DFT results

Calculations on one impact of a neutral 35 eV Ar atom on F/Si(100) at a coverage of 13.5 atoms/nm² (starting from the clean p(2×2) buckled-dimer surface) (normal-incidence trajectory, lateral offset 0.72 Å from F (1.0 Å above top) and 1.81 Å from Si (0.2 Å below top), T = 0 K, evaluated when the force on the projectile is greatest) with r2SCAN+rVV10 on r2SCAN geometries (remark: not checked against measurements; one trajectory, not a mean) yield a potential energy referenced to the undisturbed surface and a distant projectile of 11.54 eV. Calculations on one impact of a neutral 5 eV F atom on free-standing single-layer graphene (incident along the normal, aimed at a point 0.1 Å from the highest C atom, on a line that passes 0.10 Å from C at the top and 1.36 Å from C at the top, slab at 0 K, at the moment of the greatest force on the projectile) with r2SCAN+rVV10 on r2SCAN geometries (remark: not checked against measurements; one trajectory, not a mean) yield a potential energy referenced to the undisturbed surface and a distant projectile of 3.03 eV.